ZrSnS4 (zirconium tin sulfide) (space group Pmn2_1, orthorhombic), two-dimensional (2D) nanosheet, 1 layer; HLE17; CBM effective mass: 0.37 mₑ